Task: estimate the PBEsol+DMFT result for LaRhAs [I4₁md].
Answer: largest lasting moment of a d shell in the paramagnet 0.073 μB, largest instantaneous moment of a d shell 1.175 μB and mass enhancement of the quasiparticles 1.070

Q: What does PBEsol+DMFT give for Ni₃PtAu₄ [R-3m]?
A: The largest lasting moment of a d shell in the paramagnet is 0.614 μB, the largest instantaneous moment of a d shell is 1.033 μB and the mass enhancement of the quasiparticles is 3.518.

Q: What does PBEsol+DMFT give for Sc₅FeS₆ [P-31m] (remark: not the ground state)?
A: The largest lasting moment of a d shell in the paramagnet is 2.486 μB and the largest instantaneous moment of a d shell is 2.660 μB.

Task: estimate the PBEsol+DMFT result for LiRhSe₂ [R3m].
Answer: largest lasting moment of a d shell in the paramagnet 0.000 μB and largest instantaneous moment of a d shell 1.161 μB

Task: estimate the PBEsol+DMFT result for VHgBr₄ [C2/m] (remark: not the ground state).
Answer: largest lasting moment of a d shell in the paramagnet 2.997 μB and largest instantaneous moment of a d shell 3.099 μB

Task: estimate the PBEsol+DMFT result for YFeB2O6 [R-3] (remark: not the ground state).
Answer: largest lasting moment of a d shell in the paramagnet 4.732 μB and largest instantaneous moment of a d shell 4.756 μB

Task: estimate the PBEsol+DMFT result for AgMnInTe₃ [P1] (biaxially strained by +3% in the (100) plane, cell otherwise fixed).
Answer: largest lasting moment of a d shell in the paramagnet 4.828 μB and largest instantaneous moment of a d shell 4.846 μB

Q: What does PBEsol+DMFT give for TiMo2Ir [F-43m]?
A: The largest lasting moment of a d shell in the paramagnet is 0.112 μB, the largest instantaneous moment of a d shell is 1.774 μB and the mass enhancement of the quasiparticles is 1.100.